Simulation summary

Compound, Theory, Remark, Result
"a-SiO2–TiO2–Al2O3–B2O3 (58.6 mol% SiO2, 26.4 mol% TiO2, 12.1 mol% Al2O3, 2.9 mol% B2O3)", r2SCAN+rVV10, a learned potential made the glass, mass density 2.566 g cm⁻³; Young modulus 71.6 GPa; mean coordination of the cations 4.17; average bond distance 1.705 Å; ΔE_form -3.04 eV per atom
Fe69W5B26 metallic glass (at.%), r²SCAN, a learned potential made the glass, mass density 8.136 g cm⁻³; average number of nearest neighbors per atom 12.0; average bond distance 2.450 Å; ΔE_form 0.0288 eV per atom